The band of the C-C stretch of CH bonded to two C and Hf (the lower in wavenumber of 2 such; one mode per cell) at the reacting site before the step O-Hf(C5H5)(OH)2* + H2O → O-Hf(OH)3* + CpH (earlier: HfCp(NMe2)3 binds at O-H and loses NMe2 as HNMe2, then H2O replaces the grafted group's NMe2 with OH, releasing HNMe2 (twice)) on α-cristobalite SiO2(101) surface with 4.9 single silanol groups per nm² (1.6 nm² cell) was studied in GGA-PBEsol, where its average length of the stretching bonds equals 1.420 Å.